Computed values

super-Cmcm indium antimonide, Ni-for-In substitution (site 1 of 2), substitution level 1/12 | HISS (remark: doubtful: the cells may differ in a second way, such as a distortion that only some of them made, so their differences needn't come from the stated change) | density of states within about 0.4 eV of the Fermi level 0.318 states/eV per atom
BaZn$_3$Ga$_4$ (No. 123), Ge-for-Ga substitution, substitution level 1/16 | HSE12s | density of states within about 0.4 eV of the Fermi level 0.309 states/eV per atom
indium(I) selenide (In$_2$Se) (No. 164) | r2SCAN (remark: doubtful) | density of states within about 0.4 eV of the Fermi level 0.262 states/eV per atom
MnAl$_6$ (No. 63), Au-for-Al substitution (site 1 of 3), substitution level 1/24 | r²SCAN+rVV10 | density of states within about 0.4 eV of the Fermi level 0.390 states/eV per atom
Mg10NiRh7Bi2 (I4/mmm), far pair | PBEsol | density of states within about 0.4 eV of the Fermi level 0.530 states/eV per atom
YbNi4B (P6/mmm), Pd substituting for Ni (6-fold site), 1 in 24 | PBEsol (remark: doubtful: the cells may be in different spin or electronic states, so their differences needn't come from the stated change) | density of states within about 0.4 eV of the Fermi level 2.861 states/eV per atom | net spin moment of the cell 0.405 μB
TaCoSi (No. 62) | HSE12s | density of states within about 0.4 eV of the Fermi level 0.204 states/eV per atom
Sr$_3$Ir$_4$Sn$_4$ (No. 121), neutral Sn-site vacancy, cell size N$_{atoms}$ = 33 | MS-PBEl | density of states within about 0.4 eV of the Fermi level 0.539 states/eV per atom
Ti2IrCo2PtAl2 (P-4m2) | PBEsol | density of states within about 0.4 eV of the Fermi level 0.602 states/eV per atom | spin polarisation near the Fermi level 17.69 % | largest spin moment on one atom 1.124 μB
Ti$_2$Mo$_3$Si$_3$ (No. 15), Hf-for-Ti substitution, substitution level 1/8 | HSE06 | density of states within about 0.4 eV of the Fermi level 0.430 states/eV per atom
Cu$_2$SiTe$_4$ (No. 121), neutral Cu-site vacancy, cell size N$_{atoms}$ = 35 | r²SCAN+SOC | density of states within about 0.4 eV of the Fermi level 0.623 states/eV per atom
YRhBC (No. 129), N-for-C substitution, substitution level 1/8 | AM05 | density of states within about 0.4 eV of the Fermi level 0.413 states/eV per atom
Ruddlesden-Popper Sr$_3$Fe$_2$O$_6$, Cd-for-Fe substitution, substitution level 1/8 | vdW-DF2 (remark: not the ground state) | density of states within about 0.4 eV of the Fermi level 0.447 states/eV per atom | net spin moment of the cell 29.66 μB | largest spin moment on one atom 3.392 μB
VMnFeCo (F-43m) | PBEsol (remark: doubtful) | density of states within about 0.4 eV of the Fermi level 0.745 states/eV per atom | spin polarisation near the Fermi level -23.69 % | largest spin moment on one atom 2.163 μB
ZrTiSi (No. 157) | r²SCAN-L | density of states within about 0.4 eV of the Fermi level 0.754 states/eV per atom
Bi$_2$Sn$_3$As$_6$ (No. 8), Pb-for-Sn substitution (site 3 of 3), substitution level 1/9 | PBEsol | density of states within about 0.4 eV of the Fermi level 0.287 states/eV per atom
YSc$_3$Sb$_4$ (No. 65) | PBEsol | density of states within about 0.4 eV of the Fermi level 0.196 states/eV per atom
LaPdGa$_2$Si (No. 5), In-for-Si substitution, substitution level 1/5 | HSE06 | density of states within about 0.4 eV of the Fermi level 0.246 states/eV per atom
La3V2N6 (I4/mmm) | HSEsol | density of states within about 0.4 eV of the Fermi level 0.160 states/eV per atom
As$_3$Se$_2$ (No. 166) | HSE06+D3(BJ) | density of states within about 0.4 eV of the Fermi level 0.355 states/eV per atom
ZrAgCu (No. 187), neutral Zr-site vacancy, cell size N$_{atoms}$ = 36 | r²SCAN+SOC | density of states within about 0.4 eV of the Fermi level 0.657 states/eV per atom
Mg$_2$Cu$_5$Ga$_4$ (No. 69) | HSE06 | density of states within about 0.4 eV of the Fermi level 0.218 states/eV per atom
NiZrGeAs (No. 129), Co-for-Ni substitution, substitution level 1/8 | PBEsol | density of states within about 0.4 eV of the Fermi level 0.566 states/eV per atom | spin polarisation near the Fermi level -9.61 % | net spin moment of the cell 2.736 μB | largest spin moment on one atom 1.063 μB
Mo3Ge2Si4 (I4/mmm) | HSE06 | density of states within about 0.4 eV of the Fermi level 0.072 states/eV per atom | shear modulus (Hill average) 189.1 GPa | Young's modulus (Hill average) 438.5 GPa | elastic constant C11 413.1 GPa | elastic constant C12 118.7 GPa | elastic constant C13 92.86 GPa
SrAg$_4$Zn (No. 156) | PBEsol | density of states within about 0.4 eV of the Fermi level 0.403 states/eV per atom
Mo$_5$Cr$_4$ (No. 139) | OFR2 | density of states within about 0.4 eV of the Fermi level 0.761 states/eV per atom
Ag3GaBi3S8 (R-3m) | HSE06 | density of states within about 0.4 eV of the Fermi level 0.230 states/eV per atom
antiperovskite Sc$_3$InN (No. 221) | LDA | density of states within about 0.4 eV of the Fermi level 0.470 states/eV per atom
Co$_2$Pt$_2$Cu$_3$ (No. 160), Ni-for-Pt substitution (next to 3 Co, 3 Cu and 6 Pt), doped with 12.5% nickel | r²SCAN+rVV10 | density of states within about 0.4 eV of the Fermi level 0.653 states/eV per atom | spin polarisation near the Fermi level -47.05 % | net spin moment of the cell 16.77 μB | largest spin moment on one atom 2.065 μB
SnGe$_4$C (No. 119), As-for-Ge substitution (next to 2 Ge and 2 Sn), substitution level 1/20 | r²SCAN-L | density of states within about 0.4 eV of the Fermi level 0.172 states/eV per atom
Sc$_2$SbS (No. 166), O-for-S substitution, substitution level 1/7 | PBEsol | density of states within about 0.4 eV of the Fermi level 0.489 states/eV per atom
TiW (No. 146), neutral H interstitial defect, cell size N$_{atoms}$ = 32 | HSE06 (remark: doubtful: the average over energy may be far from the value at the Fermi level itself, and can even change the other way) | density of states within about 0.4 eV of the Fermi level 0.608 states/eV per atom